Computed values

Q: What does r2SCAN+rVV10 give for the tetragonal (P42/nmc) phase of Hf0.75Zr0.25O2 doped with Mg on 6.25% of cation sites, with 3.12% of the O sites vacant for charge compensation (zero stress, one Hf23Zr7Mg2O62 special quasirandom structure (SQS)) (remark: not checked against measurements; the tetragonal cell is distorted, and is tetragonal only on average)?
A: The minimum pseudocubic lattice parameter is 5.067 angstrom, the intermediate pseudocubic lattice parameter is 5.068 angstrom and the longest cell edge in the pseudocubic setting is 5.141 angstrom.